Calculated properties

| Formula | Symmetry | System | Method | Calculated direct band gap [eV] |
|---|---|---|---|---|
| Al$_{4}$InAs$_{4}$Sb | I-4m2, #119 | at the lattice parameters of GaAl$_{4}$As$_{4}$Sb | LAK | 1.668 |